crystal & symmetry & system & method & remark & surface energy γ [J/m^2] \\
\hline
Be2ZnTe3 & Cc & (010) surface, 6.1 Å film & HISS+SOC & doubtful: it includes the strain energy of another functional's geometry & 0.41 \\
SrLa2Sn2 & P4/mbm & (100) surface, 4.5 Å film & SG4 & doubtful: it includes the strain energy of another functional's geometry & 0.92 \\
Nb5In & P4/mmm & (110) surface, 9.6 Å film & DFT (r2SCAN) & - & 2.03 \\
ordered In$_{0.5}$Al$_{0.5}$N (010) & Pna2$_{1}$ & 6.6 Å film & hybrid DFT (HSE06) & - & 1.86 \\